Relaxed structures from a DFT study of an ordered monolayer of the alkene C12H7F17 (Ge-H* + R-CH=CH2 → Ge-CH2CH2R*, R = 1H,1H,2H,2H-perfluorodecyl) on Ge(111), with one H on each top Ge atom

They can include metastable forms, forms that only their symmetry keeps from distorting, and reference structures, such as a clean host or a free molecule. Many lattices were held, and may come from another functional. Learned potentials proposed many of the starting structures, and made any amorphous part.

A slab (24 C, 34 F, 24 Ge and 22 H atoms), relaxed in rev-vdW-DF2 with the first 12 atoms held:
104
Lattice="-7.9998 0 0 0 -6.9281 0 0 0 48" pbc="T T F"
H -6 -3.464 1
H -2 -3.464 1
H -4 0 1
H 0 0 1
Ge -6 -3.464 2.541
Ge -2 -3.464 2.541
Ge -4 0 2.541
Ge 0 0 2.541
Ge -4 -4.619 3.358
Ge 0 -4.619 3.358
Ge -6 -1.155 3.358
Ge -2 -1.155 3.358
Ge -3.996 -4.634 5.814
Ge -0.002 -4.619 5.819
Ge -6.004 -1.162 5.816
Ge -2.007 -1.16 5.817
Ge -4.005 -2.334 6.648
Ge -6.002 -5.783 6.65
Ge -1.994 -5.787 6.665
Ge -0.007 -2.309 6.663
Ge -6.034 -5.819 9.105
Ge -2.015 -5.82 9.129
Ge -4.009 -2.356 9.103
Ge -0.008 -2.312 9.128
Ge -6.022 -3.503 9.902
Ge -1.995 -3.5 9.91
Ge -4.029 -0.062 9.904
Ge -0.018 -0.024 10.003
H -6.05 -3.467 11.466
H -1.962 -3.465 11.475
H -3.941 -4.822 11.695
C -3.905 -0.071 11.891
C -7.772 -6.766 11.995
H -6.717 -6.456 12.071
H -2.892 -0.449 12.116
H -0.372 -5.887 12.289
H -4.618 -0.805 12.304
H -7.734 -1.979 12.405
C -4.111 -5.594 12.468
H -5.162 -5.462 12.781
C -0.015 -1.04 12.915
H -1.09 -1.136 13.157
H -2.146 -5.293 13.302
C -3.196 -5.301 13.647
H -3.432 -3.122 13.587
H -6.12 -0.95 13.957
C -7.195 -0.964 14.217
C -3.537 -3.96 14.3
H -3.286 -6.105 14.393
H -7.438 -5.727 14.508
H -4.577 -3.97 14.664
H -7.368 -1.877 14.809
F -1.319 -3.499 15.026
C -7.523 -6.666 15.082
H -0.555 -6.727 15.464
C -2.621 -3.709 15.475
F -2.784 -1.352 15.604
F -5.275 -6.381 15.834
C -6.586 -6.556 16.272
F -2.587 -4.823 16.279
C -3.022 -2.485 16.354
F -6.723 -4.205 16.495
F -4.364 -2.561 16.594
F -6.604 -0.788 17.009
C -6.922 -5.359 17.219
F -0.933 -2.272 17.446
F -0.25 -5.45 17.53
C -2.27 -2.366 17.723
F -2.46 0 17.909
F -4.79 -5.149 18.263
F -2.501 -3.498 18.442
C -6.118 -5.259 18.564
C -2.693 -1.145 18.613
F -6.298 -2.89 18.8
F -4.029 -1.245 18.867
F -6.319 -6.407 19.269
C -6.532 -4.046 19.481
F -7.869 -4.146 19.744
F -0.595 -0.95 19.721
C -1.93 -1.063 19.986
F -2.126 -5.626 20.219
F -4.438 -3.855 20.612
F -2.152 -2.215 20.679
C -2.357 -6.786 20.897
C -5.775 -3.976 20.86
F -5.941 -1.609 21.127
F -3.693 -6.886 21.162
F -5.996 -5.133 21.543
C -6.217 -2.775 21.777
F -0.261 -6.6 22.032
F -7.563 -2.854 21.994
C -1.6 -6.715 22.268
F -1.824 -4.335 22.568
F -4.168 -2.651 23.004
F -1.833 -0.929 22.977
C -2.011 -5.518 23.188
C -5.519 -2.734 23.179
F -5.681 -0.349 23.504
F -3.304 -5.62 23.565
F -5.812 -3.876 23.866
C -5.942 -1.534 24.093
F -1.234 -5.552 24.296
F -7.256 -1.595 24.398
F -5.228 -1.61 25.241

A slab (24 C, 34 F, 24 Ge and 22 H atoms), relaxed in rev-vdW-DF2 with the first 12 atoms held:
104
Lattice="-7.9998 0 0 0 -6.9281 0 0 0 48" pbc="T T F"
H -6 -3.464 1
H -2 -3.464 1
H -4 0 1
H 0 0 1
Ge -6 -3.464 2.541
Ge -2 -3.464 2.541
Ge -4 0 2.541
Ge 0 0 2.541
Ge -4 -4.619 3.358
Ge 0 -4.619 3.358
Ge -6 -1.155 3.358
Ge -2 -1.155 3.358
Ge -4.002 -4.633 5.819
Ge -0.009 -4.63 5.824
Ge -6.001 -1.154 5.813
Ge -1.997 -1.149 5.816
Ge -7.999 -2.319 6.638
Ge -3.997 -2.32 6.619
Ge -6.005 -5.783 6.674
Ge -2.008 -5.78 6.696
Ge -5.999 -5.79 9.147
Ge -7.996 -2.329 9.087
Ge -3.969 -2.318 9.061
Ge -2.028 -5.786 9.178
Ge -5.975 -3.455 9.88
Ge -1.988 -3.458 9.943
Ge -0.009 -0.034 9.923
Ge -4.022 -0.053 9.97
H -5.971 -3.391 11.444
H -7.989 -0.112 11.491
C -2.031 -3.215 11.925
C -4.058 -0.233 11.964
H -1.864 -2.134 12.072
H -4.477 -1.231 12.184
H -3.067 -3.421 12.251
H -3.005 -0.245 12.298
H -5.895 -6.086 12.408
H -4.444 -5.079 12.437
H -1.182 -5.117 12.525
H -0.004 -3.802 12.462
C -4.831 -6.078 12.71
C -1.045 -4.043 12.747
H -1 -1.649 14.044
C -4.711 -6.263 14.223
C -1.251 -3.833 14.253
H -3.642 -6.312 14.492
H -2.324 -3.966 14.477
H -5.148 -0.303 14.526
H -5.058 -4.145 14.606
H -0.728 -4.614 14.826
C -0.789 -2.455 14.767
H -6.475 -5.178 14.941
C -5.375 -5.125 15.005
H -7.704 -2.453 14.964
F -2.841 -1.758 15.718
C -1.539 -2.117 16.044
F -1.005 -6.733 16.166
C -4.974 -5.179 16.466
F -3.597 -5.136 16.563
F -5.233 -2.834 16.676
F -1.616 -3.228 16.847
C -0.927 -0.967 16.903
F -5.389 -6.366 17.029
F -7.604 -1.253 17.094
F -6.918 -4.137 17.312
C -5.552 -4.006 17.317
F -2.932 -0.503 18.091
C -1.607 -0.748 18.303
F -1.208 -5.332 18.516
C -5.049 -3.93 18.799
F -3.693 -3.788 18.785
F -1.478 -1.9 19.02
F -5.352 -1.577 19.018
C -1.01 -6.511 19.17
F -7.668 -6.725 19.304
F -5.372 -5.11 19.403
C -5.64 -2.75 19.65
F -6.996 -2.9 19.719
F -2.989 -6.25 20.479
C -1.64 -6.403 20.61
F -1.395 -4.037 20.851
C -5.077 -2.682 21.116
F -3.727 -2.48 21.059
F -1.387 -0.631 21.284
F -5.552 -0.349 21.356
C -1.089 -5.211 21.473
F -7.731 -5.326 21.56
F -5.327 -3.876 21.724
C -5.689 -1.542 22.002
F -7.018 -1.794 22.186
C -1.657 -5.155 22.933
F -3.019 -5.071 22.882
F -1.509 -2.77 23.239
F -3.747 -0.92 23.243
C -5.009 -1.404 23.41
F -1.301 -6.29 23.6
F -5.929 -6.154 23.833
C -1.158 -3.948 23.794
F -7.817 -3.985 23.95
F -4.937 -2.626 24.014
C -5.747 -0.44 24.396
F -6.946 -0.941 24.764
F -1.736 -4.035 25.015
F -4.985 -0.295 25.503

A slab (24 C, 34 F, 24 Ge and 22 H atoms), relaxed in rev-vdW-DF2 with the first 12 atoms held:
104
Lattice="-7.9998 0 0 0 -6.9281 0 0 0 48" pbc="T T F"
H -6 -3.464 1
H -2 -3.464 1
H -4 0 1
H 0 0 1
Ge -6 -3.464 2.541
Ge -2 -3.464 2.541
Ge -4 0 2.541
Ge 0 0 2.541
Ge -4 -4.619 3.358
Ge 0 -4.619 3.358
Ge -6 -1.155 3.358
Ge -2 -1.155 3.358
Ge -4.012 -4.634 5.815
Ge -0.002 -4.623 5.826
Ge -5.996 -1.155 5.812
Ge -1.993 -1.162 5.812
Ge -3.996 -2.325 6.629
Ge -6.008 -5.789 6.684
Ge -2.009 -5.786 6.655
Ge -7.989 -2.311 6.663
Ge -2.014 -5.794 9.113
Ge -7.98 -2.299 9.127
Ge -3.983 -2.294 9.076
Ge -6.027 -5.808 9.16
Ge -5.971 -3.475 9.898
Ge -1.987 -3.473 9.868
Ge -4.004 -0.013 9.971
Ge -0.046 -0.014 10.008
H -1.97 -3.452 11.427
H -5.952 -3.456 11.468
C -4.033 -0.352 11.946
C -0.124 -6.867 12.021
H -4.643 -1.269 12.025
H -7.721 -2.073 12.236
H -3.01 -0.643 12.236
H -7.197 -6.352 12.316
H -0.951 -6.176 12.257
H -5.471 -5.726 12.445
H -3.337 -4.465 12.537
H -1.314 -1.588 12.803
C -0.257 -1.27 12.773
C -4.591 -6.22 12.894
C -3.633 -5.128 13.367
H -4.961 -6.741 13.796
H -2.71 -5.585 13.766
H -5.236 -3.833 14.088
H -6.595 -1.114 14.149
C -7.691 -1.23 14.204
H -0.201 -6.056 14.547
C -4.338 -4.345 14.477
F -3.519 -2.084 14.518
H -7.883 -2.198 14.699
C -0.275 -0.1 15.063
H -4.691 -5.06 15.236
C -3.506 -3.3 15.194
F -2.179 -3.67 15.283
H -1.34 -0.283 15.282
F -6.19 -6.623 16.14
C -7.534 -6.893 16.379
F -5.404 -2.858 16.525
F -7.883 -4.563 16.601
C -4.055 -3.086 16.641
F -3.743 -0.745 16.905
F -7.579 -1.144 17.083
C -0.072 -5.739 17.285
F -3.863 -4.272 17.3
F -1.419 -5.934 17.443
F -2.081 -2.089 17.504
C -3.438 -1.938 17.501
F -6.085 -5.287 18.494
C -7.4 -5.594 18.696
F -7.952 -3.287 18.994
C -3.944 -1.92 18.994
F -5.307 -1.839 18.983
F -7.481 -6.789 19.348
F -3.688 -6.488 19.272
C -0.033 -4.495 19.624
F -3.568 -3.093 19.58
F -1.347 -4.812 19.815
F -2.024 -0.88 19.932
C -3.383 -0.745 19.871
F -6.02 -4.122 20.862
C -7.351 -4.369 21.036
C -3.95 -0.71 21.338
F -5.288 -0.44 21.279
F -7.654 -2.024 21.361
F -7.501 -5.554 21.694
F -3.404 -5.333 21.681
C -7.943 -3.226 21.939
F -3.771 -1.932 21.917
F -1.3 -3.366 22.01
C -3.286 -6.562 22.262
F -1.964 -6.859 22.416
C -7.389 -3.214 23.405
F -6.025 -3.161 23.37
F -5.168 -5.97 23.637
C -3.907 -6.447 23.695
F -7.464 -0.833 23.776
F -7.778 -4.355 24.043
C -7.873 -2.014 24.285
F -3.92 -0.712 24.328
F -3.151 -5.583 24.412
F -1.22 -2.008 24.395
F -7.34 -2.155 25.521

A slab (24 Ge and 8 H atoms), relaxed in rev-vdW-DF2 with the first 12 atoms held:
32
Lattice="-7.9998 0 0 0 -6.9281 0 0 0 48" pbc="T T F"
H -6 -3.464 1
H -2 -3.464 1
H -4 0 1
H 0 0 1
Ge -6 -3.464 2.541
Ge -2 -3.464 2.541
Ge -4 0 2.541
Ge 0 0 2.541
Ge -4 -4.619 3.358
Ge 0 -4.619 3.358
Ge -6 -1.155 3.358
Ge -2 -1.155 3.358
Ge -4 -4.63 5.818
Ge -0.002 -4.628 5.818
Ge -6.003 -1.164 5.818
Ge -2.004 -1.165 5.819
Ge -6.002 -5.787 6.661
Ge -2.001 -5.788 6.664
Ge -4.004 -2.325 6.661
Ge -0.003 -2.323 6.662
Ge -6.005 -5.797 9.123
Ge -2.005 -5.797 9.127
Ge -4.003 -2.334 9.124
Ge -0.001 -2.332 9.124
Ge -6.002 -3.492 9.93
Ge -2.002 -3.491 9.931
Ge -4.007 -0.029 9.93
Ge -0.004 -0.028 9.932
H -6.002 -3.499 11.489
H -2.001 -3.496 11.49
H -4.006 -0.036 11.489
H -0.001 -0.035 11.491

A slab (24 C, 34 F, 30 Ge and 24 H atoms), relaxed in rev-vdW-DF2 with the first 15 atoms held:
112
Lattice="-9.9998 -3.464 0 0 -6.9281 0 0 0 48" pbc="T T F"
H -8 -6.928 1
H -4 -6.928 1
H -6 -3.464 1
H -2 -3.464 1
H 0 0 1
Ge -8 -6.928 2.541
Ge -4 -6.928 2.541
Ge -6 -3.464 2.541
Ge -2 -3.464 2.541
Ge 0 0 2.541
Ge -6 -8.083 3.358
Ge -8 -4.619 3.358
Ge -4 -4.619 3.358
Ge 0 -4.619 3.358
Ge -2 -1.155 3.358
Ge -5.999 -8.071 5.814
Ge -7.981 -4.626 5.814
Ge -4.011 -4.628 5.825
Ge -0.005 -4.619 5.815
Ge -1.989 -1.146 5.812
Ge -7.998 -9.245 6.625
Ge -9.986 -5.773 6.638
Ge -3.995 -2.308 6.619
Ge -6.003 -5.786 6.717
Ge -2.007 -5.772 6.67
Ge -7.989 -9.213 9.068
Ge -9.975 -5.766 9.088
Ge -2.019 -5.771 9.14
Ge -3.992 -2.29 9.06
Ge -6.003 -5.79 9.21
Ge -9.986 -10.384 9.88
Ge -5.984 -3.438 9.875
Ge -1.99 -3.429 9.868
Ge -8.032 -6.952 9.991
Ge -3.996 -6.966 9.995
H -9.982 -3.471 11.447
H -5.937 -3.334 11.427
H -1.969 -3.327 11.427
H -9.103 -8.147 11.89
C -8.33 -7.359 11.934
C -3.891 -7.067 11.996
H -2.501 -5.425 12.073
H -3.172 -7.872 12.236
H -7.413 -7.841 12.312
H -4.178 -4.943 12.331
H -7.264 -4.768 12.339
H -4.878 -7.379 12.382
H -9.617 -5.669 12.413
C -3.437 -5.731 12.574
C -8.779 -6.235 12.862
C -7.648 -5.28 13.238
H -6.81 -5.865 13.658
H -9.178 -6.687 13.788
H -8.885 -3.581 13.839
F -6.434 -2.629 13.773
H -1.86 -3.996 13.905
C -3.177 -5.728 14.082
H -2.404 -6.479 14.327
C -8.118 -4.251 14.269
H -3.528 -3.601 14.384
C -2.715 -4.331 14.52
H -4.087 -6.01 14.637
C -6.995 -3.388 14.793
H -8.574 -4.761 15.132
F -5.968 -4.164 15.302
F -8.32 -8.429 15.353
F -5.508 -7.971 15.721
C -7.455 -9.34 15.917
F -0.598 -2.598 15.914
C -2.271 -4.292 15.963
F -2.72 -1.949 15.982
F -1.192 -5.137 16.152
C -1.833 -2.878 16.46
C -6.325 -8.554 16.654
F -7.153 -6.333 16.814
F -3.281 -4.729 16.799
F -8.14 -3.144 16.848
F -5.59 -2.517 17.374
C -6.866 -7.414 17.602
F -1.143 -0.441 17.618
C -1.748 -2.717 18.015
F -4.663 -6.689 18.104
F -8.016 -7.827 18.207
F -9.584 -5.26 18.441
F -3.019 -2.583 18.495
C -0.912 -1.472 18.481
F -1.186 -3.838 18.551
C -5.843 -7.001 18.717
F -6.652 -4.744 18.831
F -5.659 -8.073 19.54
F -9.728 -9.585 19.587
C -6.296 -5.799 19.619
F -2.467 -7.258 19.869
F -4.224 -4.667 19.916
C -1.274 -0.989 19.928
F -7.386 -6.21 20.333
C -0.207 -6.953 20.558
C -5.205 -5.294 20.623
F -1.404 -2.08 20.74
F -9.176 -4.244 21.038
F -6.397 -3.263 21.132
F -1.55 -5.088 21.207
F -4.666 -6.351 21.299
C -0.767 -6.075 21.726
C -5.729 -4.289 21.704
F -8.785 -8.188 21.814
F -4.665 -3.79 22.375
C -9.667 -8.85 22.6
F -1.525 -6.859 22.551
F -6.543 -4.908 22.585
F -8.999 -9.755 23.347
F -0.262 -4.498 23.428

A slab (24 C, 34 F, 30 Ge and 24 H atoms), relaxed in rev-vdW-DF2 with the first 15 atoms held:
112
Lattice="-9.9998 -3.464 0 0 -6.9281 0 0 0 48" pbc="T T F"
H -8 -6.928 1
H -4 -6.928 1
H -6 -3.464 1
H -2 -3.464 1
H 0 0 1
Ge -8 -6.928 2.541
Ge -4 -6.928 2.541
Ge -6 -3.464 2.541
Ge -2 -3.464 2.541
Ge 0 0 2.541
Ge -6 -8.083 3.358
Ge -8 -4.619 3.358
Ge -4 -4.619 3.358
Ge 0 -4.619 3.358
Ge -2 -1.155 3.358
Ge -6.002 -8.07 5.814
Ge -7.984 -4.621 5.817
Ge -4.012 -4.629 5.822
Ge -0.004 -4.616 5.816
Ge -1.988 -1.145 5.812
Ge -8 -9.24 6.636
Ge -9.987 -5.77 6.645
Ge -3.995 -2.31 6.608
Ge -6.006 -5.783 6.714
Ge -2.006 -5.77 6.669
Ge -3.994 -2.294 9.047
Ge -7.991 -9.203 9.085
Ge -9.978 -5.761 9.099
Ge -2.022 -5.769 9.137
Ge -6.008 -5.785 9.206
Ge -9.99 -10.377 9.889
Ge -5.983 -3.435 9.876
Ge -1.996 -3.43 9.871
Ge -4.002 -6.971 9.974
Ge -8.033 -6.938 10.008
H -5.917 -3.331 11.428
H -1.986 -3.338 11.432
H -9.992 -10.385 11.457
H -9.082 -8.104 11.937
C -8.308 -7.316 11.963
C -3.885 -7.122 11.969
H -2.517 -5.46 12.057
H -3.16 -7.931 12.178
H -7.386 -7.796 12.332
H -4.865 -7.45 12.357
H -4.19 -5.019 12.404
H -7.249 -4.697 12.38
H -9.584 -5.617 12.452
C -3.428 -5.804 12.582
C -8.745 -6.188 12.895
C -7.611 -5.235 13.273
H -6.759 -5.826 13.66
H -9.141 -6.643 13.821
F -6.428 -2.579 13.777
H -1.818 -4.111 13.899
H -8.866 -3.581 13.968
C -3.103 -5.866 14.075
H -2.316 -6.62 14.253
C -8.057 -4.234 14.345
C -2.635 -4.484 14.544
H -3.463 -3.762 14.479
H -3.987 -6.178 14.656
C -6.931 -3.345 14.821
H -8.452 -4.77 15.223
F -5.868 -4.103 15.285
F -8.147 -8.317 15.41
F -5.28 -8.118 15.79
F -0.579 -2.677 15.872
C -7.348 -9.292 15.963
F -0.979 -5.279 16.049
C -2.115 -4.493 15.961
F -2.73 -2.197 16.125
C -1.744 -3.073 16.494
C -6.171 -8.594 16.714
F -6.688 -6.269 16.848
F -3.047 -5.031 16.827
F -8.082 -3.062 16.881
F -5.55 -2.602 17.486
C -6.613 -7.391 17.629
F -1.261 -0.607 17.734
C -1.556 -2.961 18.042
F -7.844 -7.647 18.154
F -4.343 -7.233 18.332
F -9.477 -5.287 18.263
F -0.839 -4.036 18.481
C -0.813 -1.654 18.488
F -2.789 -2.982 18.626
C -5.615 -7.128 18.81
F -4.957 -4.836 18.833
F -7.066 -5.288 19.325
F -9.572 -9.829 19.539
C -5.777 -5.708 19.479
F -5.822 -8.094 19.752
C -1.033 -1.296 19.998
F -2.292 -0.794 20.132
C -9.998 -3.707 20.555
F -0.935 -2.434 20.746
C -5.444 -5.679 21.008
F -1.453 -5.375 21.138
F -8.927 -4.386 21.055
F -4.076 -3.702 21.143
F -4.303 -6.391 21.235
F -6.255 -3.434 21.284
F -8.711 -8.214 21.602
C -5.222 -4.247 21.6
F -6.476 -6.253 21.69
C -0.576 -6.261 21.686
C -9.5 -8.896 22.464
F -1.232 -7.045 22.594
F -5.144 -4.345 22.947
F -8.729 -9.693 23.232
F -0.135 -4.546 23.264

A slab (24 C, 34 F, 30 Ge and 24 H atoms), relaxed in rev-vdW-DF2 with the first 15 atoms held:
112
Lattice="-9.9998 -3.464 0 0 -6.9281 0 0 0 48" pbc="T T F"
H -8 -6.928 1
H -4 -6.928 1
H -6 -3.464 1
H -2 -3.464 1
H 0 0 1
Ge -8 -6.928 2.541
Ge -4 -6.928 2.541
Ge -6 -3.464 2.541
Ge -2 -3.464 2.541
Ge 0 0 2.541
Ge -6 -8.083 3.358
Ge -8 -4.619 3.358
Ge -4 -4.619 3.358
Ge 0 -4.619 3.358
Ge -2 -1.155 3.358
Ge -9.997 -8.067 5.815
Ge -5.99 -8.08 5.815
Ge -8.014 -4.623 5.814
Ge -4.006 -4.607 5.813
Ge -1.985 -1.159 5.826
Ge -7.998 -9.241 6.624
Ge -6.011 -5.769 6.638
Ge -2.002 -5.768 6.623
Ge -9.994 -5.78 6.72
Ge -3.989 -2.305 6.672
Ge -8.006 -9.207 9.069
Ge -6.018 -5.76 9.09
Ge -2.004 -5.744 9.069
Ge -3.976 -2.301 9.143
Ge -9.991 -5.781 9.213
Ge -4.006 -6.889 9.874
Ge -0.012 -6.892 9.884
Ge -6.01 -3.45 9.881
Ge -7.963 -6.945 9.992
Ge -2.001 -3.49 10.005
H -4.031 -6.795 11.433
H -0.056 -6.78 11.438
H -6.012 -3.464 11.449
H -6.949 -8.173 11.906
C -7.682 -7.347 11.939
C -2.092 -3.587 12.008
H -3.491 -1.954 12.135
H -8.622 -7.778 12.323
H -8.559 -4.668 12.266
H -2.811 -4.39 12.256
H -1.808 -1.458 12.325
H -6.287 -5.745 12.421
H -1.102 -3.903 12.382
C -2.533 -2.25 12.599
C -7.177 -6.238 12.857
C -8.245 -5.197 13.183
H -9.138 -5.715 13.575
H -6.841 -6.698 13.805
H -7.002 -3.498 13.777
F -9.495 -9.503 13.883
H -4.148 -7.522 14.028
C -2.729 -2.249 14.118
C -7.741 -4.188 14.219
H -2.472 -7.025 14.368
H -3.46 -3.027 14.398
C -3.229 -7.799 14.576
H -1.784 -2.495 14.633
C -8.855 -3.371 14.832
H -7.242 -4.715 15.05
F -9.823 -4.204 15.357
F -7.314 -8.616 15.484
F -9.461 -7.244 15.741
C -8.364 -9.357 15.969
F -3.438 -5.368 15.981
C -3.546 -7.762 16.053
F -5.431 -6.322 16.073
F -4.476 -1.81 16.365
C -9.434 -8.359 16.542
C -4.144 -6.402 16.547
F -0.664 -5.476 16.505
F -2.416 -1.1 16.799
F -7.896 -3.22 16.982
C -9.136 -7.914 18.014
F -9.403 -5.545 17.959
F -1.243 -3.33 18.015
F -7.806 -7.617 18.111
C -4.115 -6.205 18.105
F -4.522 -3.866 18.128
F -6.287 -5.213 18.255
C -9.968 -6.671 18.486
F -2.819 -5.959 18.452
F -4.533 -7.359 18.708
C -4.995 -5.034 18.657
F -9.425 -8.961 18.84
F -1.466 -1.176 19.734
F -6.605 -3.155 19.987
C -0.029 -3.063 20.048
C -5.004 -4.921 20.227
F -9.376 -4.264 20.396
F -0.926 -3.97 20.533
F -4.527 -2.608 20.547
C -0.448 -1.631 20.523
F -8.795 -6.804 20.563
F -5.819 -5.9 20.721
F -3.747 -5.111 20.717
C -5.521 -3.526 20.73
C -0.931 -1.546 22.006
F -6.975 -8.288 22.085
C -5.934 -3.515 22.241
F -2.11 -2.178 22.176
F -1.093 -7.171 22.332
F -7.117 -4.179 22.382
C -6.125 -9.013 22.847
F -0.011 -2.093 22.833
F -4.95 -8.359 22.943
F -4.975 -4.152 22.976
F -6.651 -9.136 24.087

A slab (30 Ge and 10 H atoms), relaxed in rev-vdW-DF2 with the first 15 atoms held:
40
Lattice="-9.9998 -3.464 0 0 -6.9281 0 0 0 48" pbc="T T F"
H -8 -6.928 1
H -4 -6.928 1
H -6 -3.464 1
H -2 -3.464 1
H 0 0 1
Ge -8 -6.928 2.541
Ge -4 -6.928 2.541
Ge -6 -3.464 2.541
Ge -2 -3.464 2.541
Ge 0 0 2.541
Ge -6 -8.083 3.358
Ge -8 -4.619 3.358
Ge -4 -4.619 3.358
Ge 0 -4.619 3.358
Ge -2 -1.155 3.358
Ge -5.999 -8.077 5.818
Ge -7.998 -4.614 5.817
Ge -3.999 -4.614 5.817
Ge 0 -4.614 5.818
Ge -1.998 -1.149 5.818
Ge -7.999 -9.236 6.658
Ge -5.999 -5.771 6.659
Ge -2 -5.771 6.661
Ge -3.999 -2.308 6.656
Ge 0 -2.307 6.658
Ge -7.997 -9.229 9.118
Ge -5.999 -5.764 9.122
Ge -1.998 -5.766 9.124
Ge -3.999 -2.301 9.116
Ge 0 -2.301 9.119
Ge -9.997 -10.387 9.924
Ge -8.001 -6.924 9.921
Ge -4 -6.925 9.922
Ge -5.998 -3.457 9.922
Ge -2.001 -3.458 9.923
H -8.002 -6.927 11.48
H -4.001 -6.933 11.481
H -9.994 -3.463 11.482
H -5.998 -3.456 11.481
H -2.002 -3.456 11.482

A slab (12 C, 17 F, 18 Ge and 13 H atoms), relaxed in rev-vdW-DF2 with the first 9 atoms held:
60
Lattice="-5.9999 3.464 0 -5.9999 -3.464 0 0 0 48" pbc="T T F"
H -8 0 1
H -4 0 1
H 0 0 1
Ge -8 0 2.541
Ge -4 0 2.541
Ge 0 0 2.541
Ge -6 -1.155 3.358
Ge -2 -1.155 3.358
Ge -4 2.309 3.358
Ge -5.993 -1.156 5.815
Ge -10.004 -1.149 5.808
Ge -8.01 2.299 5.815
Ge -5.999 1.158 6.643
Ge -2.003 1.154 6.619
Ge -10.005 1.145 6.691
Ge -7.967 -2.318 9.06
Ge -5.979 1.174 9.096
Ge -9.992 1.141 9.173
Ge -7.953 -0.018 9.893
Ge -3.976 0.016 9.886
Ge -0.013 -0.004 9.979
H -3.982 0.056 11.446
H -7.869 -0.057 11.452
H -1.512 -0.386 11.918
C -0.468 -0.037 11.935
H -6.498 -2.45 12.272
H -5.374 1.596 12.351
H -9.823 0.223 12.465
C -5.623 2.545 12.856
C -10.329 -0.246 13.326
F -2.973 -1.126 13.581
H -9.634 -0.999 13.731
H -6.224 2.26 13.741
H -5.4 -1.954 14.086
C -4.606 -2.651 14.402
C -3.381 -1.822 14.708
F -8.32 0.835 15.08
F -1.989 0.839 15.17
H -10.941 0.332 15.336
F -4.613 0.074 15.417
C -3.615 -0.771 15.839
C -2.387 0.108 16.259
F -1.363 -0.716 16.629
F -4.057 -1.453 16.941
F -6.898 -0.87 16.881
F -3.622 1.999 17.018
C -2.675 1.108 17.442
C -7.417 -1.556 17.94
F -6.488 -2.449 18.393
F -3.163 0.407 18.505
F -6.021 1.04 18.503
F -8.676 0.34 18.686
C -7.715 -0.535 19.101
C -6.471 0.3 19.558
F -5.482 -0.548 19.966
F -8.184 -1.226 20.182
F -7.695 2.192 20.412
C -6.734 1.3 20.734
F -5.585 1.973 20.977
F -7.098 0.647 21.858

A slab (12 C, 17 F, 18 Ge and 13 H atoms), relaxed in rev-vdW-DF2 with the first 9 atoms held:
60
Lattice="-5.9999 3.464 0 -5.9999 -3.464 0 0 0 48" pbc="T T F"
H -8 0 1
H -4 0 1
H 0 0 1
Ge -8 0 2.541
Ge -4 0 2.541
Ge 0 0 2.541
Ge -6 -1.155 3.358
Ge -2 -1.155 3.358
Ge -4 2.309 3.358
Ge -9.994 -1.153 5.809
Ge -6 -1.159 5.818
Ge -2.004 -1.152 5.817
Ge -5.995 1.159 6.631
Ge -10 1.149 6.66
Ge -2.004 1.156 6.666
Ge -8.011 -2.298 9.13
Ge -9.996 1.137 9.122
Ge -6.003 1.154 9.079
Ge -7.978 0.016 9.94
Ge -4.017 -0.015 9.897
Ge -0.013 -0.008 9.909
H -4.054 -0.053 11.458
H -0.041 -0.023 11.473
C -7.827 0.068 11.928
H -9.062 -1.692 12.175
H -6.84 -0.368 12.173
H -7.799 1.134 12.215
H -9.914 -0.176 12.46
C -8.952 -0.691 12.627
F -4.064 -1.555 13.918
C -8.715 -0.903 14.125
H -7.793 -1.499 14.26
H -3.536 1.959 14.544
H -7.745 1.015 14.568
C -8.542 0.367 14.966
C -9.793 1.217 15.089
F -10.907 0.441 15.353
F -5.296 0.367 15.493
F -2.633 -0.344 15.881
H -8.243 0.076 15.984
C -3.65 -1.194 16.237
C -4.901 -0.328 16.604
F -5.915 -1.163 16.977
F -6.373 2.214 17.189
F -3.708 1.605 17.333
F -3.28 -1.872 17.37
C -4.639 0.703 17.772
C -5.902 1.5 18.251
F -6.859 0.611 18.654
F -1.283 0.623 18.798
F -4.141 0.035 18.85
F -10.615 -0.13 19.104
C -5.627 2.485 19.449
C -0.864 -0.113 19.868
F -1.871 -0.942 20.267
F -5.24 1.755 20.536
F -5.653 -1.668 20.701
C -6.606 -2.565 21.036
F -7.759 -1.899 21.275
F -6.233 -3.204 22.165

A slab (12 C, 17 F, 18 Ge and 13 H atoms), relaxed in rev-vdW-DF2 with the first 9 atoms held:
60
Lattice="-5.9999 3.464 0 -5.9999 -3.464 0 0 0 48" pbc="T T F"
H -8 0 1
H -4 0 1
H 0 0 1
Ge -8 0 2.541
Ge -4 0 2.541
Ge 0 0 2.541
Ge -6 -1.155 3.358
Ge -2 -1.155 3.358
Ge -4 2.309 3.358
Ge -6.005 -1.153 5.817
Ge -1.996 -1.152 5.817
Ge -4 2.305 5.81
Ge -10 1.151 6.634
Ge -5.997 1.156 6.662
Ge -2.006 1.158 6.667
Ge -4.001 -2.293 9.083
Ge -5.986 1.163 9.124
Ge -2.015 1.162 9.132
Ge -5.999 -3.446 9.906
Ge -8.001 0.024 9.904
Ge -4.003 -0.012 9.953
H -6.004 -3.427 11.467
H -7.991 0.059 11.468
C -3.995 -0.213 11.937
H -3.141 -0.876 12.171
H -4.913 -0.771 12.197
H -3.002 1.657 12.43
H -4.767 1.735 12.504
C -3.901 1.088 12.731
F -10.841 0.372 14.118
C -3.838 0.797 14.232
H -2.985 0.121 14.43
H -4.741 0.248 14.54
H -8.777 -0.848 14.831
C -3.651 2.017 15.14
C -10.836 -0.496 15.198
F -6.046 2.297 15.169
F -6.141 -1.286 15.677
H -3.456 1.666 16.165
C -10.803 0.355 16.506
F -9.614 1.042 16.505
C -5.965 -2.091 16.77
F -7.114 -2.801 16.962
F -7.042 0.7 17.437
F -10.799 -0.521 17.563
F -4.619 -0.371 17.722
C -5.695 -1.163 18.018
C -6.871 -0.213 18.435
F -8.018 -0.942 18.574
F -5.392 -1.951 19.089
F -1.605 -0.84 19.151
C -6.614 0.539 19.798
F -5.368 1.096 19.776
F -8.9 1.114 20.139
C -7.652 1.666 20.12
F -6.671 -0.379 20.809
C -7.442 2.398 21.487
F -6.23 2.994 21.536
F -2.396 -0.113 21.604
F -7.555 1.543 22.525
